DFT results

ordered CuGaTe₁.₅S₀.₅ (C2, no. 5) by r2SCAN and r2SCAN+rVV10 => static dielectric constant κ 12.9
Ni2Fe3P6TeO24 (R3) by r2SCAN+U and HSE06 => static dielectric constant κ 9.5
BaPdO2 (Cmcm) by r2SCAN => static dielectric constant κ 9.8
CaCoN (P4/mmm, no. 123) by r2SCAN+U and PBEsol+U => static dielectric constant κ 20.4
CuCrV₄O₁₂ (C2, no. 5) by r2SCAN+U and HSE06 => static dielectric constant κ 9.9
MgSe2O5 (Pbcn) by r2SCAN => static dielectric constant κ 8.7
CoZr6Cl15 (Im-3m) by r2SCAN => static dielectric constant κ 9.8
Ni₂Te₃O₈ (C2/c, no. 15) by r2SCAN+U and PBEsol+U => static dielectric constant κ 15.8
AgPb₄O₄Cl (P4/n, no. 85) by r2SCAN and r2SCAN+rVV10 => static dielectric constant κ 12.4
CoCrO4 (Cmcm) by r2SCAN+U and HSE06 => static dielectric constant κ 8.4
AuCrSe₂ (R-3m, no. 166) by r2SCAN and PBEsol+U => static dielectric constant κ 12.8
Ca₂Cu(PO₄)₂ (P-1, no. 2) by r2SCAN and HSE06 => static dielectric constant κ 6.7
kurgantaite (SrCaB₅O₉Cl·H₂O) by r2SCAN => static dielectric constant κ 10.6
AgInSeS (Cc, no. 9) by r2SCAN and r2SCAN+rVV10 => static dielectric constant κ 10.5
K₃Cu₃As₂ (R-3m, no. 166) by r2SCAN => static dielectric constant κ 11.3
Hf(SeO₃)₂ (P2₁/c, no. 14) by r2SCAN => static dielectric constant κ 12.2
Sr2Zn2As3 (C2/m) by r2SCAN => static dielectric constant κ 18.7
GeVO₄ (Cmmm, no. 65) by PBEsol+U => static dielectric constant κ 43.2
Mg₅CoO₆ (C2/m, no. 12) by r2SCAN+U and HSE06 => static dielectric constant κ 10.2
K₂CaZr(C₂O₄)₄·8H₂O (I-4, no. 82) by r2SCAN and r2SCAN+rVV10 => static dielectric constant κ 5.1
CdV2O6 (C2/m) by r2SCAN => static dielectric constant κ 11.8
BaAg₂SiSe₂S₂ (C2, no. 5) by r2SCAN and r2SCAN+rVV10 => static dielectric constant κ 11.3
Bi(BF4)3 (P63/m) by r2SCAN => static dielectric constant κ 9.0
dolomite-type SrSn(BO3)2 (R-3) by r2SCAN => static dielectric constant κ 8.9
SrGaIrO5 (C2/c) by r2SCAN and PBEsol+U => static dielectric constant κ 22.2
BaEr₂Se₄ (Pnma, no. 62) by r2SCAN and r2SCAN+rVV10 => static dielectric constant κ 14.3
Bi₁₂MnO₂₀ (C2, no. 5) by r2SCAN+U and PBEsol+U => static dielectric constant κ 42.6; vs measured: Bi12MnO20 (I23): static permittivity = 39.4 (ceramic, microwave frequency, slightly oxygen-deficient)
Zn2MnSe3 (Cc) by r2SCAN and PBEsol+U => static dielectric constant κ 9.8
HgCd₂Te₃ (Cc, no. 9) by r2SCAN and r2SCAN+rVV10 => static dielectric constant κ 13.8
Fe(CO₃)(O₂) (P1, no. 1) by r2SCAN+U+rVV10 and HSE06 => static dielectric constant κ 10.4
SrO₂ (C2/c, no. 15) by r2SCAN => static dielectric constant κ 8.3
KPb (I4₁/acd, no. 142) by r2SCAN => static dielectric constant κ 16.7